Calculated properties

one-shot HSE06 on r2SCAN+rVV10 orbitals and geometries run on free-standing SnO₂(110) thin film (rutile, P42/mnm, 4 cation layers), 2×1 slab, coverage of 4 HF per 43 Å² on each face (remark: this method missed its lab check; some molecules are loosely bound and turn easily; sensitive to the arrangement of H; the k-mesh can miss a band edge) finished: bulk-referenced ionization potential (average of the two surfaces) = 9.76 eV
r2SCAN meta-GGA run on diffusive transport of nitrogen in the bulk of copper (remark: this method missed its lab check) finished: diffusion activation energy Q, including any defect formation = 1.08 eV
transition-state theory on RPBE with PBEsol's prefactor run on stepped V(110) surface with a single Au adatom at a close-packed step (remark: the same calculation in r2SCAN+rVV10 missed its lab check on barriers) finished: Γ_edge per path for hops along the step foot at 25 °C = 5.6e+07 s⁻¹, Γ_edge per path for hops along the step foot at 100 °C = 4.3e+08 s⁻¹, Γ_edge per path for hops along the step foot at 250 °C = 4.4e+09 s⁻¹, Γ_edge per path for hops along the step foot at 400 °C = 1.6e+10 s⁻¹
RPBE + defect scattering theory run on ReAl₆ (#63), Oᵢ–V_{Re} pair (remark: not checked against measurements; only the initial slope, as a whole at.% may add far less; probably only metastable against splitting into two defects) finished: direction-averaged residual resistivity per atomic percent in the dilute limit = 142 μΩ cm per at.%
r2SCAN+rVV10 run on (2×2)-O_fcc/Ir(111) at θ_O = 0.25, O atom (bonded to C and Ti) of intact adsorbed Ti(OMe)4, θ = 0.98 nm⁻² (remark: a bond of the surface opens) finished: bond distance R(O–C) = 1.41 Å, bond distance R(O–Ti) = 1.80 Å, z − z(top heavy atom of the adsorbate-free surface) = 3.2 Å
r2SCAN ΔSCF on r2SCAN+rVV10 geometries run on bare, distorted (100) surface of cubic TaN, F atom (bonded to C; one of 2 alike) of intact adsorbed CHF3, θ = 0.65 nm⁻² (remark: its lab check passed, but had no case like this; the thin slab distorts; the surface is metastable, as it has a lower form; the slab is probably too thin, so it may be 0.4 eV off; the hole is probably overscreened in this small cell) finished: binding energy of the F 1s photoemission line (zero at the Fermi level, calibrated using one measured line) = 690.05 eV
r2SCAN+rVV10 run on Al₂SiO₅ with an amorphous structure, reaction Si-O + HCl → Si-Cl + H-O of one molecule with one Si-O bond, at a typical Si–O–Si linkage of 144°, breaking bond 1.61 Å, target Si bonded to 4 O, leaving O to 2 Si (remark: barely checked against measurements; a learned potential made the glass; other bonds change too; probably about 0.2 eV too low, to judge by coupled cluster on molecules; the search is unsure in glasses with a metal; includes the molecule's move from another atom, where it may react more easily) finished: reaction barrier measured from the molecule's most stable state beside the bond = 2.77 eV
HSE06 ΔSCF on r2SCAN+rVV10 geometries run on bare monoclinic ZrO2(-111), surface O atom (bonded to 3 Zr, and to Zr of the adsorbate; 0.4 Å below the adsorbate-free surface's top heavy atom) beside intact adsorbed Zr(NMe2)4, coverage 0.75 per nm² (remark: its lab check passed, but had no case like this; at best metastable, as a reacted form is lower) finished: E_B(O 1s) (adsorbate-free surface E_vac = 0, calibrated to one experimental line) = 534.98 eV, O 1s core-level shift with respect to the substrate line = -0.20 eV
r2SCAN+rVV10 run on LaAlO₃ with an amorphous structure, reaction La-O + HBr → La-Br + H-O of one molecule with one La-O bond, for one 2.43 Å La–O linkage taken as typical, its attacked La having 8 bonds to O and its outgoing O bridging 4 La at 103°, 105° and 110° to the linkage (remark: a learned potential made the glass) finished: computed zone-centre energy gap of the cell prior to the molecule's arrival = 3.95 eV
DFT (PBEsol) run on lead diffusion along the Σ5 (310)[001] symmetric tilt grain boundary in fcc rhodium (remark: the same calculation in r2SCAN missed its lab check) finished: segregation energy from the Rh lattice interior, most stable bulk site as reference (negative = stable segregation) = -1.15 eV
r2SCAN on r2SCAN+rVV10 geometries run on amorphous H₁₂Si₁₀₈ (a-Si:H, 10 at.% H), reaction Si-Si + HCl → Si-Cl + H-Si of one molecule with one Si-Si bond, reaction at one typical bond 2.41 Å long, with 4 Si around the attacked silicon and 4 Si around the outgoing one, whose remaining bonds lie 90°, 107° and 118° from the reacting bond (remark: not checked against measurements; a learned potential made the glass; some cells of the glass have a lower form) finished: pre-reaction complex (PRC) formation energy from the free gas molecule and the empty glass host = 0.63 eV
a mean-field microkinetic model on rev-vdW-DF2 (worse than guessing on published processes) run on thermal ALD of NiAl on Al-terminated NiAl(100) from Ni(Me-amd)2, then AlH(CH3)2, doses: 10 Pa for 2 s then 100 Pa for 10 s, with 5 s purges, Me-amd: N,N'-dimethylacetamidinate (remark: this model missed its lab check; growth from the precursor alone may be false; the precursor already loosens a ligand as it lands; the model has no sink for the precursor's carbon, so any that stays limits growth; saturation is unsure, as dense layers rebuild the surface; by-products leave only because the model's crowding weakens their binding; unlimited, CVD-like growth from an endless supply of gas, off the film's composition, with solid C favoured; the co-reactant alone keeps depositing its own metal) finished: net growth per cycle (GPC) of Al at 200 °C = 54000 atoms/nm², net growth per cycle (GPC) of Ni at 200 °C = 27 atoms/nm²